Calculated properties

α-quartz SiO<sub>2</sub> (space group No. 154), point defect O<sub>i</sub>, C1 geometry, q = -1
functional: PBEsol at r²SCAN's lattice
bond length O-Si (the shortest at the defect): 1.712 Å

aqueous HF/acetic acid etch step that breaks the Si-O bond of the SiO<sub>2</sub> model cluster Si(OSiH<sub>3</sub>)(OH)<sub>2</sub>-OSiH<sub>3</sub>, with 3 extra water molecules treated explicitly, 1 mol L⁻¹ preassembled etchant, via an associative pathway
functional: PBE0-D3(BJ)/SMD//B3LYP-D4
remark: this method missed its lab check; in ωB97M-V/SMD it lies below a neighboring minimum, so is no barrier from that side
Gibbs energy of the second transition state relative to the separated reactants (H transfer, 25 °C): 38.4 kJ/mol
Gibbs energy of the third transition state relative to the separated reactants (Si-O breaks, 25 °C): 40.4 kJ/mol

the product complex of the gas-phase silylation ZrF4 + Si2H6 → Zr(SiH3)F3 + SiH3F, singlet
functional: PBE0-D3(BJ)//ωB97X-D3(BJ)
remark: not checked against measurements
enthalpy at 298 K relative to the separated reactants: 69.7 kJ/mol

monoclinic HfO<sub>2</sub>, point defect Sr<sub>Hf</sub>, overall spin moment 1 μB when the defect charge is -1, 0 μB when it is -2
functional: HSE06 + one-dimensional multiphonon theory
remark: one charge is never the lowest (negative U); the host also self-traps holes; from an extrapolated curve; near or past the s-wave limit, so it only shows fast capture; such values missed their lab check badly, and real capture can be far faster
direct multiphonon capture cross-section at 300 K (hole capture at charge -2): 5.5e-14 cm²
direct multiphonon capture cross-section at 150 K (hole capture at charge -2): 1.2e-13 cm²
direct multiphonon capture cross-section at 450 K (hole capture at charge -2): 3.2e-14 cm²
direct multiphonon capture coefficient at 300 K (hole capture at charge -2): 3.6e-07 cm³/s
activation energy of the capture cross-section near 300 K (hole capture at charge -2): -0.03 eV

a free-standing (110) film of 5 cation layers cut from monoclinic (P21/c) ZrO2, bare
functional: HSE06 on r²SCAN+rVV10 geometries
remark: not checked against measurements; the k-mesh can miss a band edge
ionisation energy (face with the higher vacuum level): 6.34 eV
ionisation energy (face with the lower vacuum level): 6.31 eV
electron affinity (face with the higher vacuum level): 1.54 eV
electron affinity (face with the lower vacuum level): 1.52 eV
computed band gap (counting any surface states): 4.79 eV

one hydrogen atom on suspended monolayer 1H-WS<sub>2</sub> with a single top-side sulfur vacancy
functional: rev-vdW-DF2 on r²SCAN+rVV10 geometries
remark: r2SCAN+rVV10 missed the one such barrier measured; partly strain, at r2SCAN+rVV10's lattice constant
barrier to pass through the sheet from where it lands (from above): 2.23 eV
barrier to pass through the sheet from where it lands (from below): 0.68 eV
energy relative to the free atom (at the transition state for passing through): -0.26 eV
energy relative to ½ H2 (at the transition state for passing through): 2.17 eV

the reaction Ir(EtCp)(chd)* → Ir(cyclo[C(CHCH3)CHCHCHCH])(chd)* + H* on Ir(111) precovered with 1.2 (EtCp) per nm², 1.61 nm² cell, chd: 1,3-cyclohexadiene
functional: RPBE//rev-vdW-DF2
remark: the reactant is unbound in this method, so this means little
activation barrier from the adsorbed reactant: 0.83 eV

amorphous In-Ga-Zn oxide (In:Ga:Zn = 1:1:4), O atom (neighbours Ga at 1.87 Å (which has 4 O), Ga at 1.92 Å (4 O), Zn at 2.01 Å (4 O); 2.68 Å from the defect) at an O vacancy (charge +1; the missing O was bonded to 1 In, 1 Ga and 2 Zn; nearest metals Ga at 1.8 Å, Zn at 2.2 Å, In at 2.5 Å, Zn at 2.6 Å and Zn at 3.2 Å)
functional: HSE06 on r²SCAN geometries
remark: a learned potential made the glass; this form is never the stable one in HSE06
net s spin on the atom (in its PAW sphere): 0.014 electrons
net p spin on the atom (in its PAW sphere): 0.061 electrons

Ru (space group No. 194), exchange of a solute Re atom with a neighboring Ru vacancy, migration path of 2.64 Å, initial-to-final site vector (0.33, 0.67, 0.5) in crystal coordinates
functional: RPBE + a wind-force scattering model
remark: the same calculation in r2SCAN missed its lab check; its sign is often wrong in transition metals
electron-wind coefficient K, the wind's effective charge times the resistivity (negative if pushed along the electron flow) (current along the jump): 183 μΩ cm

ZnO, point defect F<sub>i</sub>, q = -1, n<sub>def</sub> = 1 × 10²⁰ cm⁻³, no scattering by free carriers
functional: HSE06 (partly with r²SCAN force constants) + T-matrix and Boltzmann transport
remark: the same calculation in r2SCAN missed its lab check on dopants that give free carriers; the defect's scattering is probably a little low
mean phonon-defect scattering rate (1.5 THz): 1.8 ns⁻¹
mean phonon-defect scattering rate (2 THz): 5.5 ns⁻¹
mean phonon-defect scattering rate (3 THz): 34 ns⁻¹
mean phonon-defect scattering rate (4 THz): 51 ns⁻¹

MgO, point defect O<sub>i</sub>, charge -1, spin 1/2, about D3d symmetry, nucleus: Mg with 6 O at 2.11 to 2.17 Å, 2.63 Å from the atom with the most spin, mean of 2 alike
functional: PBEsol on HSE06 geometries
remark: this charge is never the stable one; the isotropic part lacks core polarization
isotropic ²⁵Mg hyperfine coupling a: 0.23 MHz
axial ²⁵Mg hyperfine coupling b (A∥ = a + 2b): -0.24 MHz

α-Si<sub>3</sub>N<sub>4</sub> (space group No. 159), point defect In<sub>Si</sub>, 6c site, 4-fold coordinated by nitrogen, average site–N distance 1.74 Å
functional: DD-RSH-CAM
remark: a charge may not be stable; this method missed its lab check
transition level above valence band (0/-1): 1.32 eV
transition level below conduction band (0/-1): 5.93 eV

amorphous InGaZnO<sub>4</sub> with 6.9 OH groups per square nanometer, reaction O-SiH2I* + H2O → O-SiH2(OH)* + HI (co-reactant's ligand exchange; following O-H* + SiH2I2 → O-SiH2I* + HI; the grafted Si is bonded to one O of the surface), surface supercell of 1.16 nm²
functional: transition-state theory on RPBE//r²SCAN+rVV10
remark: r2SCAN+rVV10 missed its lab check on barriers; a higher saddle may lie on the way; a lower path may exist; one patch of a glass that a learned potential made; the products lie above the transition state
log10 of the rate of crossing the barrier in s⁻¹ (from the gas at 1 Torr, per free site, 200 °C): -4.0
log10 of the rate of crossing the barrier in s⁻¹ (from the gas at 1 Torr, per free site, 300 °C): -3.1
log10 of the rate of crossing the barrier in s⁻¹ (from the gas at 1 Torr, per free site, 400 °C): -2.5
log10 of the rate constant of crossing the barrier in s⁻¹ (from an intermediate, 100 °C): 6.0
log10 of the rate constant of crossing the barrier in s⁻¹ (from an intermediate, 200 °C): 7.5
log10 of the rate constant of crossing the barrier in s⁻¹ (from an intermediate, 300 °C): 8.6

an O vacancy near the interface of Hf0.5Zr0.5O2/SiO2 on Si(001), 4.7 Å into the amorphous Hf0.5Zr0.5O2 from interface 3, the second interface of SiO2 with Hf0.5Zr0.5O2, at a site bonded to 2 Hf + 1 Zr
functional: HSE06 hybrid DFT
remark: one site in one model; shallow levels aren't counted; includes a wider rearrangement of the stack; a lower structure may be missing
stable charge with the Fermi level at the VBM of Si: 2 e
stable charge with the Fermi level at the CBM of Si: 0.00 e

W(110)/m-HfO<sub>2</sub>(010)/W(110) (+5.6 O/nm²), Hf atom (bonded to 6 O at 2.01 to 2.30 Å and 1 N at 2.26 Å; bonded to the added N; 2.7 Å into the monoclinic HfO2(010) from the electrode's outer plane) at interstitial N (1.7 Å into the monoclinic HfO2(010) from the electrode's outer plane) in a stack
functional: r2SCAN meta-GGA
remark: one small model of the interface; atoms move off their sites
Bader charge of Hf (ground state): 2.61 e
gain of electrons on the atom with a core hole (in the bands within about 1 eV of the Fermi level): 0.39

Cu (space group Fm-3m), cleavage on the (111) plane, cut between atomic planes 2.06 Å apart
functional: r²SCAN+rVV10 on r²SCAN geometries
remark: not checked against measurements
relaxed work of separation (both faces together, in the 1×1 cell): 3.72 J/m²
rigid work of separation (both faces together, unrelaxed): 3.74 J/m²
peak traction (in rigid separation, estimated at r2SCAN's peak opening): 24.1 GPa

Cu<sub>2</sub>O(100) surface bearing 5.6 bridging OH groups per nm², representing the native oxide of copper, reaction [C4H9S]* + Ru(EtCp)2 → EtCp* + [C4H9S]Ru(EtCp) (Ru(EtCp)2 = bis(ethylcyclopentadienyl)ruthenium) at a full inhibitor layer of butanethiol (bound by BuSH + OH* → C4H9S* + H2O; 5.6 per nm²), less one molecule per cell,, 1.43 nm² supercell, gas pressure 10 Pa
functional: transition-state theory on HSE06-D3(BJ)//r²SCAN+rVV10
remark: not checked against measurements; a structure isn't fully relaxed; a surface atom is drawn up, over an unknown barrier; from a constrained structure, not a true saddle; with estimated vibrations
Arrhenius activation energy of the reaction from the adsorbed state (250 °C): 5.04 eV
log10 of the rate constant of the reaction from the adsorbed state in s⁻¹ (250 °C): -34.5
log10 of the reaction probability per collision (250 °C): -47.4

CH<sub>3</sub>Br adsorbate on Mo<sub>3</sub>Si(110), Si-terminated
functional: RPBE//rev-vdW-DF2
remark: the same calculation in rev-vdW-DF2 missed its lab check
adsorption energy (negative if bound): -0.01 eV
formation energy (against CH4(g), HBr(g) and H2(g)): 0.83 eV

gaseous SiF4(NHMe2), name: (dimethylamine)tetrafluorosilicon
functional: ωB97M-V//ωB97X-D3(BJ)
change in the cation's energy on relaxing from the neutral's geometry (the cation is in loosely held pieces): -2.99 eV

amorphous oxide with a metal composition of In:Ga:Zn = 5:1:6, In atom (neighbours O at 2.05, 2.08, 2.12, 2.25 and 2.47 Å; nearest metal Zn at 2.94 Å; 6.4 Å from the defect) at an O vacancy holding one H (charge 0; as H on metal; the missing O was bonded to 3 In and 1 Zn; nearest metals Zn at 1.9 Å, In at 2.5 Å, Zn at 2.6 Å, In at 2.6 Å and In at 2.8 Å)
functional: LAK on r²SCAN geometries
remark: a learned potential made the glass; the structure isn't a minimum in HSE06; it may ionize in a larger cell; this form is never the stable one in HSE06
net s spin on the atom (in its PAW sphere): 0.004 electrons
net p spin on the atom (in its PAW sphere): -0.001 electrons
net d spin on the atom (in its PAW sphere): 0.000 electrons

La<sub>11</sub>Ni<sub>4</sub>In<sub>9</sub> (space group No. 65), r²SCAN geometry, c < a < b setting
functional: r²SCAN+SOC + Boltzmann transport with a constant relaxation time
remark: the same calculation in r2SCAN missed its lab check on Hall coefficients for a constant mean free path; the mean Hall coefficient's sign depends on the scattering that is assumed; may not be converged; so anisotropic that a polycrystal's value can lie far from the mean
ordinary weak-field Hall coefficient at 295 K (negative if electron-like) (field along a): -7.64 ×10⁻¹⁰ m³/C
ordinary weak-field Hall coefficient at 295 K (negative if electron-like) (field along b): -6.75 ×10⁻¹⁰ m³/C
ordinary weak-field Hall coefficient at 295 K (negative if electron-like) (field along c): -16.2 ×10⁻¹⁰ m³/C
ordinary weak-field Hall coefficient at 295 K (negative if electron-like) (averaged over directions): -10.2 ×10⁻¹⁰ m³/C

a free-standing (110) film of 8 cation layers cut from tetragonal (P42/nmc) Hf0.5Zr0.5O2, indexed on a 3.6 × 3.6 × 5.2 Å cell, Hf and Zr in alternate planes, with 2 H2O taken up on each face per 26 Å² cell
functional: one-shot HSE06 on r²SCAN+rVV10 orbitals and geometries
remark: not checked against measurements; it may have no barrier to the lower form; sensitive to the arrangement of H; only metastable
change in ionisation energy from the bare film (from the bulk band edge, mean of both faces): -1.96 eV

non-crystalline SiC hydrogenated to 42 at.% H (cell formula Si<sub>40</sub>C<sub>44</sub>H<sub>60</sub>), one NO molecule, lowest-energy interstitial site of one cell, centre 2.11 Å from the nearest pristine host atom, shortest contact with the host N···H 1.88 Å
functional: PBE0-D3(BJ) on r²SCAN+rVV10 geometries
remark: not checked against measurements; the glass is a bond-switching model; the search can miss sites where the gas takes an electron or reacts
solution energy (from the free gas, negative if bound): -0.09 eV

AlN, nearest-neighbor H<sub>i</sub>–Ga<sub>Al</sub> pair, charge +1, atom: Ga with 4 N at 1.93 to 1.95 Å, part of the defect
functional: HSE06 ΔSCF on r²SCAN geometries
remark: such values missed their lab check, which had only other elements
core-level Ga 2p binding-energy shift (relative to Ga on Al's site at charge 0): 0.49 eV